{"formula": "pristine tungsten (110) substrate", "case": "surface W atom (bonded to 10 W, and to Al of the adsorbate; level with the adsorbate-free surface's top heavy atom; one of 2 alike) beside reacted AlMe2(OiPr) (split into C4H10AlO (on W) and CH3 (on W)), adsorbate coverage of 0.88 per nm²", "xc": "RPBE ΔSCF on r2SCAN+rVV10 geometries", "remark": "its lab check passed, but had no case like this; other products may be lower", "Fermi-referenced W 4f7/2 XPS binding energy calibrated to a single measured peak [eV]": 30.99, "tungsten 4f7/2 core-electron binding energy shift (ΔCEBE) from the same level in the substrate [eV]": -0.40}
{"formula": "monoclinic HfO₂(010) film with W(110) top and bottom electrodes and 5.6 × 10¹⁴ cm⁻² of extra oxygen", "case": "W atom (bonded to 1 Cl at 2.58 Å and 10 W at 2.59 to 3.21 Å; bonded to the added Cl; in the electrode's outer plane) at Cl on O's site (2.1 Å into the monoclinic HfO2(010) from the electrode's outer plane) in a stack", "xc": "PBEsol ΔSCF on r2SCAN geometries", "remark": "atoms' shifts narrowly missed their lab check; one small model of the interface; includes a wider rearrangement of the stack; atoms move off their sites", "XPS binding energy of W 4f7/2 with respect to the Fermi level, calibrated to a single experimental line [eV]": 30.82, "ΔBE of W 4f (reference: mean line inside the electrode, defect absent) [eV]": -0.32, "initial-state term of the W 4f XPS chemical shift, measured from the mean peak position within the electrode of the model without the defect [eV]": -0.20, "W 4f CLS, final-state part (ref. electrode interior mean, no defect) [eV]": -0.12}